DFT results

Task: estimate the r2SCAN result for Cl-decorated O vacancy near the interface of amorphous SiO2 on amorphous InGaZnO4 (interface model 2) (d_int = 0.5 Å (in a-InGaZnO4, from interface #2)) (remark: one site in one model; shallow levels aren't counted; includes a wider rearrangement of the stack).
Answer: stable charge state across the a-InGaZnO4 band gap 1 e

Task: estimate the HISS result for O vacancy with added F near the amorphous HfO2/amorphous InGaZnO4 interface (d_int = 2.4 Å (in a-InGaZnO4, from interface #1)) (remark: one site in one model; shallow levels aren't counted; includes a wider rearrangement of the stack).
Answer: stable charge state across the a-InGaZnO4 band gap 1 e

Task: estimate the HISS result for an O vacancy near the interface of amorphous Al2O3 on amorphous InGaZnO4 (3.9 Å into the amorphous InGaZnO4 from interface 2, at a site bonded to 3 Ga + 1 Zn) (remark: one site in one model; shallow levels aren't counted; a lower structure may be missing).
Answer: stable charge state across the a-InGaZnO4 band gap 2 e